Calculations on Cu1 F7 Ni1 in P-1, triclinic with r2SCANh yield a theoretical band gap of 1.5 eV.